Simulation summary

Formula, Symmetry, Case, Functional, Result
AgPd2RhMg4, R-3m, -, SevenNet-0 (machine-learned potential), K0 92 GPa
AlCo2Nd2, Immm, at 20 GPa, PBEsol+DMFT, largest long-lived d-shell local moment in the paramagnetic state 0.129 Bohr magnetons; max. instantaneous d moment 1.381 Bohr magnetons; quasiparticle mass enhancement 1/Z 1.209
Al5PdCo2Ir2, C2/m, -, optB88-vdW, magnetic moment per atom 0.09 μB per atom
ZrY2CaO6, R3, -, DFT-HSE06, theoretical bandgap energy 6.29 eV